Simulation summary

- Au6RuHf2 [C2/m], (100)-oriented surface, t_film = 12.0 Å: BLYP (remark: doubtful: it includes the strain energy of another functional's geometry) surface energy 0.5 J m-2
- PdYMg [P-62m], (10-10)-oriented surface, t_film = 19.2 Å: PET-MAD-S 1.6 (machine-learned potential) surface energy 1.2 J m-2
- AlGeO3 [P-31m], (10-10)-oriented surface, t_film = 16.8 Å: vdW-DF (remark: doubtful: it includes the strain energy of another functional's geometry) surface energy 1.4 J m-2
- Rb5H3Cl2 [C2/m], (100) surface, 6.2 Å film: HSE06 surface energy 0.3 J m-2